Computed values

LaTa2Ir2 (space group I4/mmm), neutral La vacancy, 25-atom cell, from the pure elements
functional: r2SCAN
formation energy E_f: 4.2 eV

monoclinic Ni4ZrHf2Si4 (space group C2/m), neutral Hf vacancy defect, 33-atom simulation cell, with respect to the elemental phases
functional: r2SCAN
formation energy E_f: 4.2 eV

orthorhombic Ga3PtHf4 (space group Pmm2), neutral Ga-on-Pt antisite, 32-atom simulation cell, with respect to the elemental phases
functional: r2SCAN
formation energy E_f: 1.2 eV

tetragonal AlZnCo2Ir2Ti2 (space group P-4m2), neutral Al-on-Ti antisite (site 1 of 2), 32-atom simulation cell, with respect to the elemental phases
functional: r2SCAN
formation energy E_f: 0.5 eV

cubic GaPdY2 (space group Fm-3m), neutral Pd vacancy defect, 32-atom simulation cell, with respect to the elemental phases
functional: WC
formation energy E_f: 2.0 eV

monoclinic Cu7Ag2 (space group C2/m), neutral interstitial N atom, 27-atom simulation cell, Ag-rich chemical potentials
functional: SOGGA
remark: doubtful: it includes the strain energy of another functional's geometry
formation energy E_f: 1.3 eV

Mg3Pd4Sb (space group R-3m), neutral Mg vacancy (8-fold site), 32-atom cell, from the pure elements
functional: PET-OMAD-S (machine-learned potential)
formation energy E_f: 2.4 eV

cubic TiZrBa2O6 (space group Fm-3m), neutral Ti self-interstitial, 30-atom simulation cell, with respect to the elemental phases
functional: SOGGA
remark: doubtful: it includes the strain energy of another functional's geometry
formation energy E_f: 4.1 eV

trigonal Cd2EuSb2 (space group P-3m1), neutral Cd self-interstitial, 30-atom simulation cell, with respect to the elemental phases
functional: SevenNet-l3i5 (machine-learned potential)
formation energy E_f: 0.8 eV

orthorhombic TlK2Cl3 (space group Immm), neutral Cl vacancy defect (site 2 of 2), 30-atom simulation cell, with respect to the elemental phases
functional: PBEsol
formation energy E_f: 3.8 eV

Ge2Si (space group P21), neutral Ge vacancy (site 4 of 4), 24-atom cell, Si-rich
functional: r2SCAN
formation energy E_f: 2.9 eV

Y6Si2SbTe3 (space group P-1), neutral Te vacancy (site 2 of 2), 36-atom cell, from the pure elements
functional: PBEsol
formation energy E_f: 3.9 eV